Calculated properties

At the r2SCAN + T-matrix and Boltzmann transport level, Hf_{Si} in 4H-silicon carbide (4H structure, k site of the Si sublattice, charge state 0, n_def = 1e20 cm⁻³, isotropic average) (remark: this method missed its lab check) shows a κL (300 K, defect mass perturbation only) of 143 W/(m K) and a κL (300 K, defect IFC perturbation only) of 246 W/(m K).
According to HSE06 on r2SCAN geometries, the recoil ejection of Cl from the surface of Cl-passivated 2×1 Si(100) surface with each dimer atom capped by a single Cl (Cl knocked outward at 0° to the surface normal, no atom higher, 1 Cl-Si bond to the substrate, 1.18 nm² supercell at 0 K) (remark: the same calculation in r2SCAN missed its lab check on differences between elements' cohesive energies) has a rigid dissociation energy for loss of neutral Cl (no atoms relaxed) of 4.06 eV.
At the scalar-relativistic LDA level, the germanium–rhenium neutral-atom pair in isolation (lowest electronic state found, head-on collision, vs. center-of-mass energy) (remark: not checked against measurements) shows a minimum approach distance at an energy of 300 eV of 0.889 Å, a minimum approach distance at an energy of 1000 eV of 0.665 Å and a minimum approach distance at an energy of 3000 eV of 0.4914 Å.
According to scalar-relativistic r2SCAN, the rubidium–thallium neutral-atom pair in isolation (unrestricted formalism, lowest electronic state obtained) has a ⟨S²⟩(R = 0.8 Å) of 2.03, a ⟨S²⟩(R = 0.9 Å) of 2.02, a ⟨S²⟩(R = 1 Å) of 2.02, a ⟨S²⟩(R = 1.1 Å) of 2.01, a ⟨S²⟩(R = 1.2 Å) of 2.01 and a ⟨S²⟩(R = 1.3 Å) of 2.01.
According to HSE06 on r2SCAN+rVV10 geometries, ZB AlN containing 2.08% boron (cation basis) (unstressed, disorder represented by a single Al47BN48 quasirandom cell) (remark: this method missed its lab check) has a computed bandgap (counting any defect levels) of 4.52 eV.
According to LAK ΔSCF on r2SCAN geometries, an O atom (neighbours Ga at 1.87 Å (which has 4 O), Zn at 2.01 Å (4 O), Zn at 2.08 Å (4 O), In at 2.30 Å (6 O)) in amorphous InGaZnO4 (cooled at 270 K/ps) (defect-free, quenched sample 5) (remark: not checked against measurements; a learned potential made the glass) has an EB(O 1s) − ⟨EB(O 1s, defect-free film)⟩ of 0.58 eV.
According to scalar-relativistic r2SCAN, the rubidium–xenon neutral-atom pair in isolation (most stable electronic state found, E = 0 for the dissociated atoms) (remark: not checked against measurements) has an interaction energy ΔE_int at 0.3 Å of 11563.7 eV, an interaction energy ΔE_int at 0.35 Å of 7908.8 eV, an interaction energy ΔE_int at 0.4 Å of 5439.1 eV, an interaction energy ΔE_int at 0.45 Å of 3873.2 eV, an interaction energy ΔE_int at 0.5 Å of 2863.6 eV and an interaction energy ΔE_int at 0.6 Å of 1675.5 eV.
At the HSE06 on r2SCAN geometries level, a Zn atom (bonded to 3 O; to 4 O without the defect; 2.43 Å from the defect) at an O vacancy holding one H (charge -1; as H on metal; the missing O was bonded to 1 In, 1 Ga and 2 Zn; nearest metals Zn at 1.9 Å, Ga at 1.9 Å, Zn at 2.4 Å, In at 3.2 Å and Ga at 3.4 Å) in non-crystalline In–Ga–Zn oxide with [In]:[Ga]:[Zn] = 3:1:2 (remark: such values missed their lab check; a learned potential made the glass; it may ionize in a larger cell; metals trap two of the electrons, and in HSE06 such forms are almost never as stable as charge +1) shows a ⁶⁷Zn quadrupole coupling constant (C_Q) of 50.6 MHz.
According to rev-vdW-DF2, the band of the antisymmetric deformation of CH3 bonded to Si (18 modes per cell) on amorphous SiO2 with 2.1 OSiMe3 and 2.1 OH per nm² (1.5 nm² cell) (remark: not checked against measurements; one small patch, and a learned potential made the glass) has an infrared band strength per cell for out-of-plane polarisation of 11 km/mol.
According to RPBE, W_5 on clean TiC(100) (most stable structure located, not reacted with the substrate) (remark: the same calculation in r2SCAN+rVV10 missed its lab check; rests on an intact structure that is metastable against reacting with the surface) has an energy to split into supported clusters of 3 and 2 atoms of 3.57 eV.
At the r²SCAN level, In_{C} in cubic diamond (carbon) (ground-state configuration in each charge state) shows a (0/-) CTL above the VBM of 1.27 eV, a ∂(ε(0/-1) − E_VBM)/∂P of 2 meV/GPa and a linear pressure coefficient of E_CBM − ε(0/-1) of 3 meV/GPa.
At the optB88-vdW//rev-vdW-DF2 level, CH2NCC on the Ni/Si-terminated (111) surface of NiSi (remark: the same calculation in rev-vdW-DF2 missed its lab check) shows a ΔE_form with CH4, NH3 and H2 gases as the energy reference of 4.50 eV.
At the DD-r2SCAN level, the O_{i}–Si_{Hf} complex in polar orthorhombic hafnium oxide in Pca2_1 (ground-state configuration in each charge state) (remark: not checked against measurements) shows a minimum principal component of the elastic dipole tensor for q = 0 (positive = expansive) of -1.8 eV, a median of the three elastic dipole tensor eigenvalues for the defect with charge 0 (positive when the crystal tends to expand) of 5.6 eV and a maximum eigenvalue of the elastic dipole tensor Pij for q = 0 (positive = expansive) of 15.1 eV.
According to ωB97M-V//ωB97X-D3(BJ), the gas-phase dissociative ionization e⁻ + GaH(NEtMe) → Ga(NEtMe) + H⁺ + 2 e⁻ (remark: not checked against measurements) has an Eth (thermochemical, 0 K) of 14.71 eV.
According to ωB97M-V//ωB97X-D3(BJ), gaseous OsMe3⁺ (cation of: trimethylosmium) has a spin degeneracy of the electronic ground state of 3.
At the ωB97M-V/SMD//B3LYP-D4 level, the aqueous cleavage of the Si-O bond of Si(OH)2-O in the ring Si(OH)2O(Si(OH)2O)2 (a cluster model of strained SiO2) by acid hydrolysis with H3O⁺ (3 further explicit waters, etchant at 1 mol/L, associative path) (remark: this method missed its lab check; probably too high, as the hydronium must stay beside the bond) shows a relative Gibbs energy of the pre-reactive complex (25 °C, separated reactants as zero) of 24.9 kJ mol⁻¹, a ΔG‡(TS1) vs. separated reactants (Si–O formation, 25 °C) of 73.0 kJ mol⁻¹, a free energy of intermediate 1 (adduct) at 25 °C with respect to the separated reactants of 63.6 kJ mol⁻¹, a Gibbs free energy of the second transition state (H transfer) relative to the separated reactants at 25 °C of 85.0 kJ mol⁻¹, a Gibbs free energy of the second intermediate (adduct) relative to the separated reactants at 25 °C of 84.4 kJ mol⁻¹ and a ΔG‡ for Si-O cleavage with H transfer via TS3 measured from the separated reactants at 25 °C of 88.4 kJ mol⁻¹.
According to ωB97M-V//ωB97X-D3(BJ), gaseous VOF (name: fluorooxovanadium) has an energy change of the cation on relaxation from the neutral geometry of -0.69 eV and an anion relaxation energy (E_relaxed − E_neutral geometry) of -0.12 eV.
According to r²SCAN, N_{Si} in beta-silicon nitride (charge state -1) (remark: such values missed their lab check; the frozen core may make Si's shifts 10 to 20% too large) has an initial-state Si 2p core-level shift (CLS, binding-energy scale) from the perfect lattice for one atom in the shell 2.8 Å from the defect center, ranked 3rd of the shell's 3 site classes by decreasing value of -0.15 eV, an initial-state Si 2p core-level binding energy shift relative to the pristine crystal for an atom 2.8 Å from the defect center (2nd highest value among 3 inequivalent site types at that distance) of 0.00 eV, a Si 2p EB(defective) − EB(pristine), initial state only, 2-atom average for the highest-valued of 3 kinds of site at 2.8 Å from the defect centre of 0.07 eV, an initial-state Si 2p core-level binding energy shift relative to the pristine crystal for an atom 3.0 Å from the defect center of -1.31 eV, an initial-state Si 2p core-level binding energy shift relative to the pristine crystal for an atom 3.1 Å from the defect center of -1.35 eV and an initial-state Si 2p core-level binding energy shift relative to the pristine crystal for an atom 3.4 Å from the defect center of -1.46 eV.
At the rev-vdW-DF2 level, MoO2(acac)* on Mo(110) (acac: acetylacetonate) shows a net QTAIM charge on the adsorbate of -2.63 e, a work-function difference between the surface with and without the adsorbate, one adsorbate per 1.75 nm² of -0.68 eV and a highest unscaled harmonic adsorbate frequency ω_max of 3071 cm-1.
According to TASK, interstitial H near the interface of SiO2 on the polar faces of GaN (a-SiO2/GaN(000-1) (N face) interface 2, 2.4 Å into the a-SiO2, 1 O bonded at q = +1, 1 Ga bonded at q = -1) (remark: one site in one model; shallow levels aren't counted; its depth differs with its charge) has a most stable defect charge state with the Fermi energy at the valence-band maximum of GaN of 1 e and a stable charge q at the GaN conduction-band edge Fermi level position of -1 e.
At the r2SCAN-D4//ωB97X-D3(BJ) level, the gas-phase dissociative ionization e⁻ + EtCOMe → CH3CH2C(O)CH2⁺ (rearranged) + H + 2 e⁻ (parent molecule: 2-butanone) shows an Eth (thermochemical, 0 K) of 10.69 eV.
At the r2SCAN+rVV10 level, initially clean GaAs(110) after adsorption of 17.7 Cl atoms per nm² (1.35 nm² supercell) (remark: a rebuilt layer, which a real surface needn't reach) shows a mean Bader charge of lifted surface Ga bonded to 3 Cl from the added atoms, before modification of 0.68 e, a mean q_Bader(Ga) after modification, lifted surface Ga bonded to 3 added Cl atoms of 1.29 e, a mean bond length before surface treatment for the retained back bonds to arsenic of a lifted surface gallium atom binding 3 added Cl of 2.417 Å and a mean bond length after surface treatment for the retained back bonds to arsenic of a lifted surface gallium atom binding 3 added Cl of 2.459 Å.
At the r2SCAN+rVV10 level, tricarbonyl(1,3-cyclohexadiene)ruthenium adsorbed on hydroxylated m-ZrO2(-111) with 4.5 bridging OH/nm² (surface cell area 1.33 nm²) shows a shortest distance from the molecule's O to the surface's Zr of 2.67 Å, a shortest distance from the molecule's O to the surface's H of 2.07 Å and a Q_Bader(adsorbate) of -0.02 e.
At the harmonic transition-state theory on optB88-vdW//rev-vdW-DF2 level, the reaction CHCHO* → C2H2* + O* on Co(0001) (remark: the same calculation in rev-vdW-DF2 missed its lab check on barriers) shows a base-10 logarithm of the forward reaction rate constant in s⁻¹ at 200 °C of 5.7, a base-10 logarithm of the forward reaction rate constant in s⁻¹ at 300 °C of 7.0, a base-10 logarithm of the forward reaction rate constant in s⁻¹ at 400 °C of 8.0 and a log10 of the site-normalized backward rate constant in s⁻¹ at unit coverages, 300 °C of -1.8.
At the PBE0-D3(BJ)/SMD//B3LYP-D4 level, attack by H2O2, with retention of its O–O bond, that ruptures the Si–O bond of a Si(OH)3-OSiH3 cluster representing SiO2 in aqueous medium (with 3 extra explicit water molecules and 1 M etchant, via an associative route) (remark: this method missed its lab check) shows a Gibbs free energy barrier at 25 °C (largest rise from the reactants or any preceding minimum) of 94.7 kJ mol⁻¹ and a log10 of the Eyring rate constant per bond (s⁻¹) at 25 °C and 1 M etchant of -3.8.
At the r²SCAN level, amorphous oxide of indium, tungsten and zinc, metal atomic ratio 3:1:2 (remark: a learned potential made the glass; not checked against measurements; sensitive to soft modes) shows an ionic part of the static dielectric constant of 14.8.
At the ωB97M-V//ωB97X-D3(BJ) level, the gas-phase dissociation SnMe3(NMe2)⁻ → SnMe3⁻ + NMe2 (remark: not checked against measurements; the ion is at best metastable) shows a 0 K dissociation energy of 0.66 eV.
At the HSE06 level, O interstitial near the amorphous Al2O3/amorphous InGa3Zn2O8 interface (2.9 Å from interface 2 in a-Al2O3, bonded to 4 Al for q = +2 and to 3 Al for q = -2) (remark: one site in one model) shows a net magnetic moment (spin only) in charge state -2 of 0.00 Bohr magnetons, a nearest-neighbor distance of the O atom, to Al, charge state -2 of 1.749 Å and an IAO-based partial atomic charge on O at total charge -2 of -0.92 e.
According to ωB97M-V//ωB97X-D3(BJ), gaseous SiHMeCl2 (name: dichloro(methyl)silane) (remark: the ion is at best metastable) has a Si 3p component of the MO hosting the attached electron after geometry relaxation of the anion of 44 %, a Cl 3p component of the MO hosting the attached electron after geometry relaxation of the anion of 28 %, a Si 3s component of the MO hosting the attached electron after geometry relaxation of the anion of 19 % and a root-mean-square radius of the excess electron's orbital at the optimized anion geometry of 2.0 Å.
According to r2SCAN+rVV10//rev-vdW-DF2, the reaction Rh(cod)(Cp)* → Rh(cod)* + (Cp)* on Rh(111) precovered with 5.1 O per nm² (1.57 nm² cell, cod: 1,5-cyclooctadiene) (remark: the same calculation in rev-vdW-DF2 missed its lab check on clean surfaces' barriers; the saddle is mainly another motion than the bond's breaking; the slab's lower magnetic state isn't used) has a barrier height from the adsorbed reactant to the transition state of 0.52 eV.
According to r²SCAN, Sb on the Si site at the coincidence interface between tetragonal WSi2(110) and Ta-terminated TaN(0001) in the WC structure (1 solute per 0.71 nm², 4:9 surface unit cell match, twist angle 0.2°, TaN strain 3.1% and 2.3%) (remark: this method missed its lab check; an idealized interface, with no sites tried inside the TaN; the host has moments that may be an artifact; the conductor would break within itself first) has a change in Griffith work of interfacial separation per solute atom (Rice-Wang, negative if embrittling), solute on the WSi2 fracture surface of -2.54 eV and a solute-induced change in the work of separation per unit area, with the solute left on the WSi2 fracture surface of -0.57 J/m^2.
According to r²SCAN, gallium nitride (GaN) in P6_3mc (wurtzite phase, tensile loading along [0001] at a fixed pressure of −2 GPa, remaining stresses relaxed, stress and strain measured from the hydrostatically loaded crystal) has a transverse strain ε_[2-1-10] under an applied tensile strain of 13.2% of -1.1 %, a transverse strain ε_[2-1-10] under an applied tensile strain of 13.8% of -1.1 %, a transverse strain ε_[2-1-10] under an applied tensile strain of 14.4% of -1.1 % and a transverse strain ε_[2-1-10] under an applied tensile strain of 15% of -1.0 %.